YRh2 (Fd-3m, no. 227) (r2SCAN structure) was studied in LAK, where its mean Fermi velocity equals 4.62 ×10⁵ m/s.
Within r2SCAN, interstitial C in Pt (Fm-3m) (most stable site, C next to 4 Pt, C taken from CH4 with release of H2) (remark: this method missed its lab check on heats of solution; run without spin, though r2SCAN would give the crystal moments) is found to have a solution energy (without zero-point energy) of 2.95 eV and a solution energy (with zero-point energy) of 2.41 eV.
An O atom (bonded to 2 In and 2 Zn; 2.58 Å from the defect) at an O vacancy holding one H (charge -1; as H on metal; the missing O was bonded to 3 In and 1 Zn; nearest metals In at 1.7 Å, In at 2.1 Å, In at 2.5 Å, In at 2.7 Å and Zn at 3.7 Å) in a-InGaZnO (In:Ga:Zn = 3:1:2) was studied in HSE06 on r2SCAN geometries (remark: such values missed their lab check; a learned potential made the glass; it may ionize in a larger cell; metals trap two of the electrons, and in HSE06 such forms are almost never as stable as charge +1), where its quadrupole coupling C_Q of ¹⁷O equals -1.09 MHz.
Within r2SCAN+rVV10, the reaction Si(nPr)(OMe)3 → SiC5H13O2* + CH2O* + H* (in which further bonds part too; Si(nPr)(OMe)3 = trimethoxy(propyl)silane) on bare Mo(110) (1.12 nm² cell) is found to have a Bader charge of the reacting C atom at the transition state of 0.30 e and a Bader charge of the reacting H atom at the transition state of -0.15 e.
Within r2SCAN, an O atom (neighbours Ga at 1.85 Å (which has 5 O), Zn at 2.02 Å (4 O), In at 2.09 Å (4 O); 3.32 Å from the defect) at an O vacancy holding two H (charge 0; as two H on metals; the missing O was bonded to 2 In and 1 Ga; nearest metals In at 2.0 Å, Ga at 2.0 Å, In at 2.9 Å, Ga at 3.6 Å and Ga at 3.9 Å) in non-crystalline InGaZnO4 (remark: such values missed their lab check; a learned potential made the glass; includes a lasting rearrangement of the glass) is found to have a quadrupole coupling C_Q of ¹⁷O of 5.15 MHz and a field-gradient asymmetry η of 0.54.
W (Im-3m, no. 229) (in biaxial tension in (111), equal strains in the plane, free along its normal) was studied in r2SCAN, where its strain normal to the plane (at 0.8% biaxial strain) equals -0.6 %, its strain normal to the plane (at 2% biaxial strain) equals -1.5 %, its strain normal to the plane (at 4% biaxial strain) equals -2.7 %, its strain normal to the plane (at 6% biaxial strain) equals -3.7 %, its strain normal to the plane (at 8% biaxial strain) equals -4.5 % and its strain normal to the plane (at 10% biaxial strain) equals -5.2 %.
The etch reaction LaF3(s) + HCl(g) → LaF2Cl(g) + HF(g) of bulk LaF3 (P-3c1) was studied in ωB97M-V//r2SCAN+rVV10 (remark: only r2SCAN+rVV10 has a lab check's verdict), where its overall reaction energy per atom removed equals 4.72 eV.
Within transition-state theory on HSE06-D3(BJ)//r2SCAN+rVV10, the reaction C2H3O2* + H2 → AcOH + H* at a full inhibitor layer of acetic acid (bound by AcOH + OH* → C2H3O2* + H2O; 3.4 per nm²) on a-SiO2 (4.1 OH/nm²) (1.45 nm² cell, gas at 10 Pa) (remark: r2SCAN+rVV10 missed its lab check on layers' densities and losses; one patch of a glass that a learned potential made; the loss may only thin the layer; the slab has a lower form) is found to have a log10 of the net rate per site in s⁻¹, ignoring competing reactions (150 °C) of -17.8, a log10 of the net rate per site in s⁻¹, ignoring competing reactions (250 °C) of -14.0, a log10 of the net rate per site in s⁻¹, ignoring competing reactions (350 °C) of -11.4 and a log10 of the net rate per site in s⁻¹, ignoring competing reactions (450 °C) of -9.5.
The ligand transfer F* + Hacac → acac* + HF, which hands acac to a top Al atom (originally bonded to 4 F and 2 O) on AlOF in the amorphous phase (1.39 nm² cell) was studied in r2SCAN+rVV10 (remark: one site of one small amorphous model; other bonds change too; the product has a lower form; the starting site has a lower form), where its zero-point correction to the reaction energy (from the separated reactants to the separated products) equals -0.09 eV.
Within r2SCAN+rVV10 on rev-vdW-DF2 geometries, an ordered monolayer of the carboxylic acid C19H38O2 (R-COOH → RCOO* + ½ H2, R = octadecyl) on (110) face of bare tantalum (3.72 molecules per nm², 2 per cell) (remark: not checked against measurements; a carboxylate has bent over, and binds through its carbon too) is found to have a reaction energy per molecule (from the uncoated surface and the gas, negative if favourable) of -4.54 eV.
Within RPBE on r2SCAN+rVV10 geometries, wurtzite ZnO(0001) sandwiched between short-circuited Ru(0001) electrodes (8 cation planes thick, hcp Ru strained to fit the film, abrupt single-domain model) (remark: the same calculation in r2SCAN+rVV10 missed its lab check; carriers spilled into the film in r2SCAN+rVV10, so barriers and fields reflect a pinned band edge, not the interface; includes any change in the interface's bonding) is found to have a change in the electron barrier on polarization switching (pointing away from the electrode minus toward it) of -0.96 eV.
The band of the free N-H stretch of weakly hydrogen-bonded NH2 bonded to Si (one mode per cell) at the reacting site after the step N-HfCl3* + NH3 → N-HfCl2(NH2)* + HCl (earlier: HfCl4 binds at N-H and loses Cl as HCl) on β-Si3N4(0001) with 6.0 NH2 and 6.0 NH per nm² (1.5 nm² cell) was studied in rev-vdW-DF2 (remark: the product may have lower forms), where its mean length of the stretching bonds equals 1.022 Å.
interstitial O in amorphous In-Zn oxide (In:Zn = 5:1) (at a site where it rests at charge 0 as a peroxide ion, with O bonded to In at 2.12 Å, In at 2.19 Å, and O bonded to In at 2.18 Å, In at 2.42 Å, Fermi level at the conduction band minimum, against ½O2) was studied in r2SCAN (remark: a learned potential made the glass; not checked against measurements, and a related check on crystals missed; one site in one model), where its formation energy (charge 0) equals 0.61 eV and its formation energy (charge -2) equals 0.21 eV.
HfCl4 adsorption on Si(100)-2×1 with a single Br on each atom of every dimer (coverage 0.85 per nm², intact) was studied in CCSD(T)-corrected RPA+rSE//r2SCAN+rVV10 (remark: not checked against measurements), where its adsorption energy (negative if bound) equals -0.38 eV.
Si0.5Ge0.5(100)-(2×1) with Cl-capped dimers (one Cl per dimer atom) and adsorbed CH4 (coverage 0.82 per nm², intact) was studied in ωB97M-V//r2SCAN+rVV10 (remark: not checked against measurements; one random arrangement of the alloy), where its adsorption energy (negative if bound) equals -0.12 eV.
the process InS(g) + e⁻ → In⁺(g) + S(g) + 2e⁻ was studied in PBE0-D3(BJ)//ωB97X-D3(BJ) (remark: not checked against measurements), where its thermochemical threshold energy at 0 K equals 8.91 eV.
Within PBEsol, perovskite SrHfO3 with 1 Ga for Hf and 1 Ta for Hf in 8 formula units (lowest arrangement found, stress-free, space group P-1) (remark: not checked against measurements) is found to have a lowest zone-center optical phonon (40-atom cell, no LO-TO splitting) of 67 cm-1 and a highest zone-center optical phonon (40-atom cell, no LO-TO splitting) of 831 cm-1.
Within ωB97X-D3(BJ), the gas-phase reaction Ru(C2H5)Cp(CO)2 + cyclo[NHSiH2NHSiH2] → Ru(cyclo[NSiH2NHSiH2])Cp(CO)2 + C2H6 (second reactant: a molecular model of a silazane ring of two Si; surface modeled: silicon nitride) is found to have a Ru-C distance (reacting bond in the first reactant) of 2.13 Å, a Ru-C Mayer bond order (reacting bond in the first reactant) of 0.91 and a Hirshfeld charge on the Ru in the first reactant of 0.33 e.
Within r2SCAN-D4//ωB97X-D3(BJ), the gas-phase dissociative electron attachment e⁻ + InMe(iPr) → InMe + iPr⁻ (remark: not checked against measurements) is found to have a thermochemical threshold energy at 0 K of 1.09 eV.
The reaction HF(g) → F(surface) + 1/2 H2(g) on F-covered GaN(10-10) at a coverage of 6.1 F atoms/nm², starting from the clean surface (0.99 nm² cell) was studied in rev-vdW-DF2//r2SCAN+rVV10 (remark: not checked against measurements; a rebuilt layer, which a real surface needn't reach), where its mean reaction energy (from zero up to this coverage) equals -0.42 eV.
gaseous LaCp (name: (cyclopentadienyl)lanthanum) was studied in ωB97M-V//ωB97X-D3(BJ) (remark: a ground state's spin is unsure; spin-contaminated), where its ground-state spin multiplicity equals 1.
Within LAK ΔSCF on r2SCAN geometries, an N atom (bonded to 5 Ti at 2.11 to 2.17 Å and 1 Hf at 2.19 Å; in the electrode's outer plane against the amorphous HfO2) in a stack of junction of amorphous HfO2 and amorphous SiO2 between TiN(001) slabs with its oxygen content raised by 1.7 atoms per square nanometer (remark: atoms' shifts narrowly missed their lab check; one small model of the interface) is found to have a core-level N 1s binding energy (from the Fermi level, calibrated to one measured line) of 397.14 eV and a core-level N 1s binding-energy shift (relative to the mean line inside the electrode) of 0.02 eV.
Within r2SCAN+rVV10, hexafluoroacetylacetone (enol) adsorbed on hydroxylated monoclinic HfO2(-111), with 2.3 terminal OH and 2.3 bridging OH per nm² (coverage 0.76 per nm², intact) (remark: at best metastable, as a reacted form is lower in r2SCAN+rVV10; a bond of the surface opens) is found to have a deformation energy of the surface of 2.61 eV, a deformation energy of the adsorbate of 3.79 eV, an interaction energy of the deformed adsorbate and surface of -8.19 eV and a nonlocal dispersion term of the adsorption energy of -0.72 eV.
a shorted capacitor of polar (Pca21) Hf0.5Zr0.5O2 (111) between Ru(0001) electrodes (6 cation planes thick, ordered alloy, at -2% biaxial strain, hcp Ru strained to fit the film, abrupt single-domain model, polarization counted from cubic fluorite, planes counted from the interface that the polarization points away from) was studied in r2SCAN+rVV10 (remark: not checked against measurements), where its density of states at the Fermi level in cation plane 1 equals 0.080 per eV per cation, its density of states at the Fermi level in cation plane 2 equals 0.0044 per eV per cation, its density of states at the Fermi level in cation plane 3 equals 0.00022 per eV per cation, its density of states at the Fermi level in cation plane 4 equals 0.00029 per eV per cation, its density of states at the Fermi level in cation plane 5 equals 0.0054 per eV per cation and its density of states at the Fermi level in cation plane 6 equals 0.12 per eV per cation.
the reaction Al(CH2CHCH2)(N(CH3)2)2* → Al(CH2CHCH2)(N(CH3)2)* + N(CH3)2* on Al/Co-terminated CoAl(110) was studied in optB88-vdW//rev-vdW-DF2 (remark: this method puts whole depositions too far uphill; the program warned about an electronic state), where its reaction energy (each species adsorbed separately) equals 0.29 eV.
the gas-phase dissociative electron attachment e⁻ + Ga(SiH3) → Ga⁻ + SiH3 was studied in ωB97M-V//ωB97X-D3(BJ) (remark: not checked against measurements; an atom's spin-orbit lowering may be too small), where its thermochemical threshold energy at 0 K equals 2.09 eV.
Within r2SCAN on HSE06 geometries, the P-N pair (P_Si–N_i) in 4H-SiC (P63mc, no. 186) (4H polytype, charge +1, spin 1/2, on the quasi-cubic site of Si, about C1 symmetry, nucleus: N with 1 C at 1.36 Å and 2 Si at 1.70 to 1.72 Å, part of the defect, 1.36 Å from the atom with the most spin) is found to have a quadrupole coupling eQVzz/h of ¹⁴N of -3.51 MHz and a net spin on the atom (in its Voronoi cell) of 0.074 electrons.
Within ωB97X-D3(BJ) (ωB97X-V for some structures), the product complex of the gas-phase ligand exchange MoOCl4 + AlH3 → MoH(O)Cl3 + AlH2Cl (singlet) is found to have an entropy at 298 K and 1 bar relative to the separated reactants of -126.8 J/(mol K).
a single F-for-O substitution in amorphous-phase Ga2O3 (charge +1, as a fluoride ion, with F bonded to Ga at 1.97 Å, Ga at 1.99 Å, Ga at 2.18 Å) was studied in r2SCAN (remark: a learned potential made the glass), where its highest harmonic wavenumber of the defect's atoms, with the host held equals 413 cm-1 and its Bader charge of that F equals -0.79 e.
Within r2SCAN+rVV10, the reaction H(g) + H* → H2(g) (abstraction by a radical) at a surface Si atom on H-covered Si0.75Ge0.25(001)-2×1, strained to the lattice of Si (−1.0%) (2.36 nm² cell) (remark: one random arrangement of the alloy) is found to have a zero-point correction to the reaction energy (from the separated reactants to the separated products) of 0.06 eV.
Within r2SCAN+rVV10, a C atom (bonded to H and 2 C, and to Ni of the surface) of intact adsorbed acetylacetone (enol) on clean (010) face of orthorhombic NiSi (Pnma, shortest axis b) (coverage 0.89 per nm²) (remark: the thin slab distorts; the surface is metastable, as it has a lower form) is found to have a bond length C-H of 1.09 Å, a shortest bond length C-C of 1.38 Å, a longest bond length C-C of 1.51 Å, a bond length C-Ni (to the surface) of 2.16 Å and a height above the adsorbate-free surface's top heavy atom of 2.1 Å.
one tin atom incorporated on the cobalt sublattice of CoSi at 0.1 Å below the Co/Si-terminated (100) face (Sn relaxes off the site) was studied in BEEF-vdW on rescaled rev-vdW-DF2 geometries (remark: the same calculation in rev-vdW-DF2 missed its lab check on pure metals; the clean slab may be magnetic; metastable, as the impurity lies lower away from the site), where its substitution energy (Sn taken from solid α-Sn, Co returned to ferromagnetic solid Co) equals 0.30 eV.